With LAK, we obtain for beta-AgLi (Pm-3m) (r2SCAN lattice parameters and atomic positions) a ρλ at constant λ of 9.52 ×10⁻¹⁶ Ω m².

Calculations on Li3Pb (Fm-3m) (r2SCAN structure) with r²SCAN+SOC yield a ρλ at constant λ of 15.9 ×10⁻¹⁶ Ω m².

With r²SCAN, we obtain for CaMgPd (Pnma) (relaxed using the r2SCAN functional, b the shortest axis and c the longest) a ρλ along the a axis at constant λ of 16.6 ×10⁻¹⁶ Ω m², a ρ₀λ product along b (constant mean free path approximation) of 14.5 ×10⁻¹⁶ Ω m², a ρ₀λ product along c (constant mean free path approximation) of 18.4 ×10⁻¹⁶ Ω m² and a ρ0λ from the directionally averaged conductivity in the constant-mean-free-path approximation of 16.3 ×10⁻¹⁶ Ω m².

With GGA-PBEsol, we obtain for hexagonal BaTiS3 (P63/mmc) (r2SCAN structure) (remark: its Fermi surface is small, so slight doping could change this greatly; it has a gap, or nearly one, in some functional, so may be no metal) a ρλ along the a axis at constant λ of 220 ×10⁻¹⁶ Ω m², a ρ₀λ product along c (constant mean free path approximation) of 102 ×10⁻¹⁶ Ω m² and a ρ0λ from the directionally averaged conductivity in the constant-mean-free-path approximation of 159 ×10⁻¹⁶ Ω m².

Calculations on L21 Cu2InSc (r2SCAN lattice parameters and atomic positions) with GGA-PBEsol yield a ρλ at constant λ of 13.3 ×10⁻¹⁶ Ω m².

Calculations on Rh2P (Fm-3m) (r2SCAN structure) with LAK yield a ρλ at constant λ of 9.62 ×10⁻¹⁶ Ω m².